We ran PBE+D3(BJ) on AlGa5N6 (P-6m2) and found that its effective mass of electrons is 0.17 m_0.
When Na2Zn2O3 (P43212) is calculated with GLLB-SC, the effective mass of electrons is 0.36 m_0.
We ran GGA-PBE on Al7InN4P4 (Cm) (+1% biaxial strain in the (010) plane) (remark: doubtful: the gap is so narrow that the bands may be inverted) and found that its effective mass of electrons is 0.21 m_0.
We ran GGA-PBE on monoclinic SnGe4SiN8 (C2/m) ((010) in-plane biaxial strain of +2.4%, no out-of-plane cell relaxation) and found that its effective mass of electrons is 0.14 m_0.